According to r²SCAN, the (120) Be2GeSiN4 surface (Pmc21, no. 26) has a surface energy of 2.31 J/m2.
According to r²SCAN, the (10-14) NaIrO2 surface (R-3m, no. 166) has a surface energy of 1.21 J/m2.
At the r²SCAN level, the (10-11) Ca2Rh3Sb surface (R-3m, no. 166) shows a surface energy of 1.32 J/m2.
According to r²SCAN, the (021) surface of HfMnB4 (Cmmm) has a surface energy of 2.71 J/m2.
According to r²SCAN, the (100) La3Co8 surface (Im-3m, no. 229) has a surface energy of 1.12 J/m2.
According to r²SCAN, the (0001) Li2La3Ga2Ge3O5 surface (R-3m, no. 166) has a surface energy of 0.57 J/m2.
At the r²SCAN level, the (01-12) W2Re6B surface (P-3m1, no. 164) shows a surface energy of 2.56 J/m2.
At the r²SCAN level, the (11-20) NiCuAl3Ge surface (R3m, no. 160) (spin-unpolarized) shows a surface energy of 1.42 J/m2.
At the r²SCAN+rVV10 level, the (100) surface of AlAs (P42/mnm) shows a surface energy of 0.69 J/m2.
At the r²SCAN level, the (111) Rb2CdZn2GeTe6 surface (C2/c, no. 15) (remark: perhaps lowered by a distortion) shows a surface energy of 0.28 J/m2.
At the r²SCAN+rVV10 level, the (011) Sr2PH surface (P21/c, no. 14) shows a surface energy of 0.74 J/m2.
According to r²SCAN, the (111) surface of WO3 (Fd-3m) (remark: perhaps lowered by a distortion) has a surface energy of 0.62 J/m2.
According to r²SCAN, the (001) KSr3Ti2Ta2O12 surface (P4/mmm, no. 123) has a surface energy of 1.18 J/m2.
According to r²SCAN, the (1-10) Ca2ScTaO6 surface (P-1, no. 2) has a surface energy of 1.43 J/m2.
At the r²SCAN level, the (10-13) Ba2Sr3P3H surface (P63cm, no. 185) (remark: perhaps lowered by a distortion) shows a surface energy of 0.56 J/m2.
According to r²SCAN, the (111) surface of WBe2 (Fd-3m) has a surface energy of 3.31 J/m2.
At the r²SCAN level, the (011) Ca2Pd2Zn surface (Immm, no. 71) shows a surface energy of 0.93 J/m2.
At the r²SCAN level, the (100) surface of kyawthuite (bismuth antimonate) (alternative termination) (remark: may be polar) shows a surface energy of 1.69 J/m2.
At the r²SCAN level, the (01-12) CoRu3Sb9Te3 surface (R-3, no. 148) (spin-unpolarized) (remark: may be polar) shows a surface energy of 0.96 J/m2.
According to r²SCAN, the (112) MgSi3P2 surface (I-4m2, no. 119) has a surface energy of 0.86 J/m2.
According to r²SCAN, the (121) FeAl4N5 surface (I-4, no. 82) (remark: may be polar) has a surface energy of 2.64 J/m2.
According to r²SCAN, the (100) TlNi2O4 surface (Fd-3m, no. 227) has a surface energy of 0.78 J/m2.
According to r²SCAN, the (2-1-16) InAlF6 surface (R-3, no. 148) has a surface energy of 0.94 J/m2.
According to r²SCAN, the (011) surface of Cu5S2Cl3 (C2) has a surface energy of 0.27 J/m2.
According to r²SCAN+rVV10, the (103) Re2SeS3 surface (Imm2, no. 44) (remark: may be polar) has a surface energy of 1.23 J/m2.
At the r²SCAN level, the (10-10) Sr3Pd2Cu surface (P-3m1, no. 164) shows a surface energy of 0.58 J/m2.
At the r²SCAN+rVV10 level, the (10-2) Ag2NOF7 surface (P1, no. 1) shows a surface energy of 0.17 J/m2.
At the r²SCAN level, the (110) Ba4SrGe2N6 surface (Cc, no. 9) (remark: may be polar) shows a surface energy of 0.78 J/m2.
At the r²SCAN level, the (010) RhSnSbO6 surface (Pc, no. 7) shows a surface energy of 1.76 J/m2.
At the r²SCAN level, the (11-22) Ti5Si3C surface (P63/mcm, no. 193) shows a surface energy of 2.18 J/m2.
According to r²SCAN+rVV10, the (102) Ga3OCl5 surface (P-1, no. 2) has a surface energy of 0.10 J/m2.
At the r²SCAN+rVV10 level, the (111) NbRhGe surface (F-43m, no. 216) (remark: may be polar) shows a surface energy of 2.43 J/m2.